Calculations on a surface Ir atom (bonded to 9 Ir, and to O of the adsorbate; 1.2 Å below the adsorbate-free surface's top heavy atom) beside intact adsorbed acetic acid on Ir(111) with a quarter monolayer of O adsorbed at fcc hollows in a (2×2) pattern (adsorption density 0.98 nm⁻²) with r2SCAN on r2SCAN+rVV10 geometries (remark: at best metastable, as a reacted form is lower) yield a Bader atomic charge q(Ir) in the electronic ground state of 0.17 e and a Bader charge on Ir in the core-hole state, including the charge of the hole of 0.00 e.